formula & case & theory & remark & result \\
\hline
DB_In (back bonds to 2 P + 1 O) near the Al2O3/InP interface on the In-terminated (001) face of InP & 0.4 Å into the InP from interface 2, the lower cation-terminated (001) face of InP against Al2O3, total charge 0, reaction: In-H + H′2 → In-H′ + HH′ & HSE06 & one path at one site in one model; the products have a lower arrangement; not checked against measurements & reverse reaction barrier 0.48 eV; total-energy change from initial to final state 0.21 eV \\
Cl-terminated Ge(001)-(2×1) except at the reaction site & reaction Si3H8(g) → Si2H5* + SiH3* (dissociative adsorption) at the two atoms of one dimer (bare Ge and bare Ge), 2.56 nm² cell & RPBE//r2SCAN+rVV10 & r2SCAN+rVV10 missed its lab check on barriers; one fragment hasn't reached its own site; other bonds change too & activation energy of the reverse reaction 0.05 eV \\
α-cristobalite SiO2(101) with 4.9 single silanols per nm² & reaction O-Zr(NEtMe)3* → O-Zr(NEtMe)(NMeCHMe)* + HNEtMe (hydrogen transfer between ligands; following O-H* + Zr(NEtMe)4 → O-Zr(NEtMe)3* + HNEtMe; the grafted Zr is bonded to one O and one OH of the surface), 1.63 nm² cell & r2SCAN+rVV10 & not checked against measurements; other bonds change too & Ea,rev (from adsorbed products) 0.85 eV; largest energy rise from any state to any later state along the reaction coordinate, including product desorption 1.75 eV \\
hydroxylated monoclinic HfO2(-111), with 2.3 terminal OH, 2.3 bridging OH and 2.3 H2O per nm² & reaction O-H* + SiH3(NiPr2) → O-SiH3* + HNiPr2 (first ligand exchange), 1.31 nm² cell & r2SCAN+rVV10 & this method missed its lab check on barriers; a higher saddle may lie on the way; the by-product is still bonded & activation energy of the reverse reaction starting from the adsorbed products 0.78 eV \\
Si dangling bond back-bonded to three Si atoms near the Al2O3/Si(001) interface & 0.5 Å into the Si from interface 2, the lower (001) face of Si against Al2O3, total charge 0, reaction: among the atoms of Si-Cl + H2O, a step that breaks Si-Cl, Al-O and O-H and forms Si-O, Al-Cl and O-H & HISS & one path at one site in one model; a more direct path may be much lower; more than one step, with one saddle converged; the products have a lower arrangement; not checked against measurements & reverse reaction barrier 1.15 eV \\
otherwise clean GaP(110) & reaction H* + H* → H2(g) (recombinative desorption) at two top atoms that face each other across a trough (Ga-H and P-H), 1.25 nm² cell & RPBE//r2SCAN+rVV10 & r2SCAN+rVV10 missed its lab check on barriers; a state may be no true minimum & Ea,rev (from adsorbed products) 0.81 eV \\
a Si dangling bond (backed by three O) near the interface of SiO2 on the polar faces of 4H-SiC & 4.6 Å into the amorphous SiO2 from interface 1, the Si face, (0001), of 4H-SiC against SiO2, total charge 0, reaction: Si-H + H2S → Si-SH + H2 & HISS & one path at one site in one model; an end point may not be fully relaxed; the path dips below its end; the products have a lower arrangement; not checked against measurements & reverse reaction barrier 2.41 eV; total-energy change from initial to final state -0.16 eV \\
regular Si-O bond near the interface of HfO2/nitrided SiO2 on Si(001) & 1.4 Å into the amorphous SiO2 from interface 2, the first interface of SiO2 with HfO2, total charge 0, reaction: Si-O + H2O → Si-OH + H-O & HSE06 & one path at one site in one model; not checked against measurements & reverse reaction barrier 0.41 eV \\
a-InGaZnO4 with 6.9 OH/nm² & reaction O-Hf(NMe2)3* + H2O → O-Hf(NMe2)2(OH)* + HNMe2 (co-reactant's ligand exchange; following O-H* + Hf(NMe2)4 → O-Hf(NMe2)3* + HNMe2; the grafted Hf is bonded to one O and one OH of the surface), 1.16 nm² cell & r2SCAN+rVV10 & this method missed its lab check on barriers; a barrierless path may exist; a higher saddle may lie on the way; one patch of a glass that a learned potential made; other bonds change too; the saddle covers only a later part of the step; the saddle covers only part of the step & activation energy of the reverse reaction starting from the adsorbed products 0.66 eV \\
•O=Al2 center near the interface of a-Al2O3 with single-layer MoS2 & 1.7 Å into the amorphous Al2O3 from interface 1, total charge 0, reaction: O-H + H′2 → O-H′ + HH′ & r2SCAN+rVV10 & one path at one site in one model; an end point may not be fully relaxed; more than one step, with one saddle converged; not checked against measurements & reverse reaction barrier 1.15 eV \\
regular Si–O bond near the interface between amorphous SiO2 and amorphous Al2O3 on top of it & 0.4 Å into the amorphous Al2O3 from interface 1, total charge 0, reaction: Si-O + H2O → Si-OH + H-O & HISS & one path at one site in one model; not checked against measurements & reverse reaction barrier 1.94 eV \\
amorphous Si3N4 with 4.3 NH2 and 4.3 NH per nm² & etch step (*N)3Si(NH2) + HF(g) + H2O(g) → (*N)2SiF(NH2) + *NH + H2O(g) (HF breaking the Si-N back bond, with H2O as the proton's relay), at the Si that starts bonded to N at 1.73, N at 1.73, N at 1.79 and N at 1.79 Å, whose 1.79 Å bond breaks, 1.16 nm² cell & HSE06-D3(BJ)//r2SCAN+rVV10 & r2SCAN+rVV10 missed its lab check on barriers; a higher saddle may lie on the way; a lower path may exist; its edge-sharing tetrahedra may be unusually reactive; one patch of a glass that a learned potential made; one site of one small amorphous model; the product has a lower form; the surface is metastable, as it has a lower form & reverse barrier height measured from the adsorbed product state 0.66 eV \\
slab of GaN(0001) passivated with OH on ¾ of its uppermost Ga atoms and H2O on the remaining ¼ & etch step *Ga + *OH + HF(g) + HF(g) → *Ga-F + HF(g) + H2O(g) (HF turning OH into H2O, with a second HF as the proton's relay), 1.05 nm² cell & ωB97M-V//r2SCAN+rVV10 & not checked against measurements; a higher saddle may lie on the way; the polar slab has an unscreened field; the saddle covers only a later part of the step; the saddle covers only part of the step; the saddle may be that of another motion; the surface is metastable, as it has a lower form & energy barrier of the back reaction from an intermediate 0.44 eV \\
a regular Ge-Ge bond near the interface of GeO2 on Ge(001) (model 2) & 0.0 Å into the Ge from interface 1, total charge 0, reaction: Ge-Ge + HF → Ge-F + H-Ge & r2SCAN+rVV10 & one path at one site in one model; may include a change elsewhere in the stack; the products have a lower arrangement; not checked against measurements & reverse reaction barrier 1.14 eV; total-energy change from initial to final state 0.69 eV \\
otherwise uncovered Si(001)-2×1 surface, one Ge atom buried just below the reacting site & reaction SiH2Cl* → SiH2* + Cl* (decomposition of an adsorbed fragment; the group's Cl moves to a surface Si atom that is three or more bonds from its site, and its Si atom bonds to a surface Si atom that is two bonds from its site) at the two atoms of one dimer (Si-SiH2Cl and Si-Cl), 2.36 nm² cell & rev-vdW-DF2//r2SCAN+rVV10 & r2SCAN+rVV10 missed its lab check on barriers; a state with two lone dangling bonds may have a lower, spin-polarized form; the reference surface relaxed to a lower form & activation energy of the reverse reaction 0.82 eV \\
H-covered AlN(0001) & reaction H2O(g) + H* → OH* + H2(g) (exchange with a surface group; the molecule's H atom bonds to the surface group's H atom, and the rest of the molecule stays on the surface) at a surface Al atom, H on three top atoms in four, 1.00 nm² cell & RPBE//r2SCAN+rVV10 & not checked against measurements; a higher saddle may lie on the way; the saddle covers only a later part of the step; the saddle covers only part of the step; the saddle may be that of another motion & activation energy of the reverse reaction starting from the adsorbed products 0.05 eV \\